First-principles data

| crystal | space group | system | functional | remark | result |
|---|---|---|---|---|---|
| PdCs2S2 | Immm | - | r²SCAN | - | formation enthalpy -1.06 eV per atom |
| CrTe2 | Pnnm | under biaxial strain of -0.5% in the (001) plane | OFR2 | not the ground state | calculated E_gap 0.00 eV |
| Hf4MoN3 | P63/mmc | - | MACE-MPA-0 (machine-learned potential) | without LO-TO splitting | highest optical phonon frequency at Γ 468 cm⁻¹ |
| Hf6MoSi | Pm-3 | - | HSE | - | formation enthalpy 0.05 eV per atom |
| greenockite (CdS) | - | strained +3% in shear between [0001] and [11-20] | MS-B86bl | - | E_strain 1.090 meV atom⁻¹; τ 0.447 GPa |
| HfNi | R-3m | - | mBEEF | - | DOS near EF (about ±0.2 eV) 0.633 states/eV per atom; ⟨vF⟩ 4.836 10⁵ m/s; relative energy E_rel (reference: P31m structure) 261.0 meV atom⁻¹ |
| AlYB2O6 | R-3 | - | r²SCAN | - | stiffness matrix element C33 229.3 GPa; stiffness matrix element C44 74.67 GPa; Voigt-Reuss-Hill Poisson ratio ν_VRH 0.293; longitudinal sound velocity vl (polycrystalline) 8.681 km/s; S-wave velocity of the polycrystalline material 4.697 km/s; Debye temperature (elastic) 730.9 K |
| Pb2AgLiS3 | Cm | - | GGA-PBEsol | - | B0 31 GPa |
| In3Zn5La2 | P-4m2 | - | SOGGA | - | calculated E_gap 0.00 eV |
| MgAlInPbO6 | R3 | - | r2SCAN+rVV10 | - | atomic volume 11.3 Å^3/atom |
| TaMo | Fd-3m | on the lattice of WMo | HSE | - | calculated E_gap 0.00 eV |
| Al2PtFe | P4/mmm | - | RPA@PBEsol | doubtful: it includes the strain energy of another functional's geometry | formation enthalpy -0.68 eV per atom |